Computed values

Task: estimate the PBEsol (partly with r²SCAN force constants) + T-matrix and Boltzmann transport result for the point defect Ga$_\text{In}$ in bixbyite In$_{2}$O$_{3}$ (space group Ia-3) (S6-symmetric In site, neutral, 1e20 defects/cm³) (remark: the same calculation in r2SCAN missed its lab check).
Answer: k$_{L}$ (T = 300 K, boundary scattering length 20 nm) 3.54 W/mK, k$_{L}$ (T = 300 K, boundary scattering length 100 nm) 5.93 W/mK and k$_{L}$ (T = 300 K, boundary scattering length 1000 nm) 9.97 W/mK

Q: What does RPBE at r²SCAN's lattice give for a H$_\text{i}$-Sn$_\text{Ga}$ pair in GaN (charge 0, Cs symmetry, local vibrational mode: the 2nd highest of 3)?
A: The harmonic vibrational frequency (72-site supercell, single k-point) is 1287 cm⁻¹.

Task: estimate the rev-vdW-DF2 on r²SCAN+rVV10 geometries result for the reaction Si-O + NH3 → Si-NH2 + H-O of one molecule with one Si-O bond in CH$_{2}$-bridged OSG (SiCOH) with CH$_{2}$ at 25% of the bridging sites (modeled as Si$_{32}$C$_{16}$O$_{48}$H$_{32}$) (at one 1.62 Å bond picked as typical, with the attacked Si bonded to 4 O, and the leaving O to 2 Si at an angle of 144° to the bond) (remark: the same calculation in r2SCAN+rVV10 missed its lab check on reaction energies; the glass is a bond-switching model).
Answer: energy of the product minus that of the free molecule plus the empty glass 1.18 eV

Q: What does r²SCAN+rVV10//rev-vdW-DF2 give for the reaction Co(iPr-dad)2* → Co(iPr-dad)* + iPr-dad* on Si-terminated CoSi2(111) (iPr-dad: 1,4-diisopropyl-1,4-diazabutadiene) (remark: the same calculation in rev-vdW-DF2 missed its lab check; DFT didn't follow the whole path)?
A: The activation barrier relative to the adsorbed reactant is 0.35 eV and the E$_{TS}$ relative to the gas-phase reactant is -1.09 eV.

Q: What does r²SCAN+rVV10 give for the reaction Ru(EtCp)(NC4H4) → C11H12NRu* + H* (by C-H scission; Ru(EtCp)(NC4H4) = (ethylcyclopentadienyl)(pyrrolyl)ruthenium) at a full inhibitor layer of acetic acid (bound by AcOH → C2H3O2* + ½ H2; 7.6 per nm²), less one molecule per cell, on bare Ru(0001) (1.57 nm² cell) (remark: not checked against measurements; the top may be a constrained point on the way into the layer)?
A: The apparent activation energy relative to the separated reactants is 1.07 eV, the activation barrier from the adsorbed state is 1.71 eV and the E$_{TS}$(inhibited) − E$_{TS}$(uninhibited), each at its best site is 4.53 eV.

Task: estimate the LAK on r²SCAN geometries result for an O atom (bonded to 1 In, 1 Ga and 2 Zn; 3.73 Å from the defect) at interstitial H (charge -1; as a hydroxyl; nearest metals Zn at 2.3 Å, Zn at 2.5 Å, In at 2.6 Å, In at 2.6 Å and Ga at 3.0 Å) in a-InGaZnO$_{4}$ obtained at a quenching rate of 3 K ps⁻¹ (remark: such values missed their lab check; a learned potential made the glass; it may ionize in a larger cell; metals trap two of the electrons, and in HSE06 such forms are almost never as stable as charge +1).
Answer: nuclear quadrupole coupling constant C_Q of ¹⁷O -3.46 MHz

Q: What does r²SCAN+rVV10 give for La/Sc co-substituted Sr$_{3}$Ti$_{2}$O$_{7}$ (Ruddlesden-Popper phase, 1 La replacing Sr and 1 Sc replacing Ti in 2 f.u.) (lowest arrangement found, stress-free, space group P1) (remark: not checked against measurements)?
A: The effective coordination number of La is 7.2, the largest La displacement magnitude u$_{max}$ from ideal positions is 0.13 angstrom, the average bond length d$_{av}$ of Ti is 1.944 angstrom, the minimum first-shell bond length R$_{min}$ of Ti is 1.845 angstrom, the effective coordination number of Ti is 5.7 and the largest Ti displacement magnitude u$_{max}$ from ideal positions is 0.16 angstrom.

Task: estimate the DD-PBE0 on HSE06 geometries result for As on N's site in wurtzite AlN (space group P63mc) (charge +1, spin 1/2, about C3v symmetry, nucleus: As with 4 Al at 2.27 to 2.47 Å, part of the defect and with the most spin).
Answer: arsenic-75 quadrupolar coupling constant C$_{Q}$ 310 MHz and local spin population from Voronoi analysis 0.496 electrons

Q: What does r²SCAN + harmonic transition-state theory give for interstitial phosphorus (P$_\text{i}$) diffusion in AlIr (space group Pm-3m) (under 1 bar each of PH3 and H2, as if the solution stayed dilute and no compound formed) (remark: not checked against measurements; the real crystal is probably full of vacancies, unlike this ideal one; the small cell strains the interstitial, raising its energy; the small cell strains the saddle, raising its energy)?
A: The common logarithm of the permeability coefficient in atoms per metre per second at 100 °C is -79.0, the common logarithm of the permeability coefficient in atoms per metre per second at 400 °C is -33.4 and the common logarithm of the permeability coefficient in atoms per metre per second at 800 °C is -12.2.

Q: What does PW6B95-D3(BJ)//ωB97X-D3(BJ) give for the reactant complex of the gas-phase abstraction CuCl + H → Cu + HCl (doublet) (remark: not checked against measurements)?
A: The relative enthalpy ΔH at 298 K (isolated reactants taken as zero) is -120.8 kJ mol⁻¹.

Q: What does LAK on r²SCAN geometries give for a Ga atom (bonded to 4 O; 3.11 Å from the defect) at an O vacancy (charge +2; the missing O was bonded to 2 In and 2 Zn; nearest metals Zn at 2.2 Å, Zn at 2.7 Å, In at 2.9 Å, Ga at 3.1 Å and Ga at 3.1 Å) in amorphous oxide with a metal composition of In:Ga:Zn = 3:1:1 (remark: such values missed their lab check; a learned potential made the glass; the sign means little, as η is near 1)?
A: The ⁷¹Ga C_Q is 15.6 MHz.

Task: estimate the PBEsol on r²SCAN+rVV10 geometries result for a short-circuited Pt(110)/wurtzite Al$_{0.67}$Sc$_{0.33}$N(0001)/Pt(110) capacitor (8 cation planes thick, ordered alloy with zigzag chains of the rarer cation, fcc Pt strained to fit the film, abrupt single-domain model) (remark: not checked against measurements; the electrode is strained by up to 6.5%).
Answer: E$_{z}$ in the film (+z along the out-of-plane polarization) -0.8 MV/cm

Q: What does r2SCAN meta-GGA give for an O atom (bonded to 1 In and 2 Ga; 2.47 Å from the defect) at an O vacancy holding one H (charge -1; as H on metal; the missing O was bonded to 1 In and 2 Ga; nearest metals Zn at 1.7 Å, In at 1.8 Å, In at 2.3 Å, In at 2.4 Å and Ga at 3.5 Å) in amorphous In-Ga-Zn oxide (In:Ga:Zn = 4:1:1) (remark: such values missed their lab check; a learned potential made the glass; metals trap two of the electrons, and in HSE06 such forms are almost never as stable as charge +1)?
A: The nuclear quadrupole coupling constant C_Q of ¹⁷O is 4.50 MHz and the electric-field-gradient (EFG) asymmetry η is 0.81.

Q: What does r²SCAN ΔSCF on r²SCAN+rVV10 geometries give for a surface Ti atom (bonded to H and 8 Si; level with the adsorbate-free surface's top heavy atom) beside intact adsorbed AlEt3 on bare C54-TiSi2(001) (coverage 0.64 per nm²) (remark: its lab check passed, but had no case like this; the thin slab distorts; the surface is metastable, as it has a lower form; its calibration, in a metal, may not carry over)?
A: The E$_{B}$(Ti 2p3/2) (E$_{F}$ = 0, calibrated to one experimental line) is 453.84 eV.

Task: estimate the ωB97M-V//r²SCAN+rVV10 with a CCSD(T) cluster correction result for the reaction Si-H* + SiMe3(NMe2) → Si-SiMe3* + HNMe2 (SiMe3(NMe2) = (dimethylamino)trimethylsilane) on 4H-SiC(0001), with one H on each top Si atom (0.98 nm² cell) (remark: not checked against measurements; on the hexagonally stacked one of this polytype's two terraces).
Answer: adsorbed-product state energy with respect to the isolated reactants 0.36 eV, reaction energy to the fully separated products, referenced to the separated reactants 0.71 eV and byproduct desorption energy, E$_{des}$ 0.35 eV

Task: estimate the HSE06 ΔSCF on r²SCAN+rVV10 geometries result for a surface O atom (bonded to Si, and to Al of the adsorbate; 0.9 Å below the adsorbate-free surface's top heavy atom) beside reacted AlMe2Cl (split into CH3AlCl (on O) and CH3 (on Si)) on surface of dried amorphous SiO$_{2}$, with exposed Si atoms under strain and 1.4 free OH per square nanometre (coverage 0.69 per nm²) (remark: its lab check passed, but had no case like this; one small patch, and a learned potential made the glass; the surface is metastable, as it has a lower form; other products may be lower).
Answer: binding energy E$_{b}$ of the oxygen 1s level with respect to the vacuum level of the surface without adsorbates (calibrated to one measured line) 537.38 eV and XPS chemical shift of O 1s from the substrate component -0.78 eV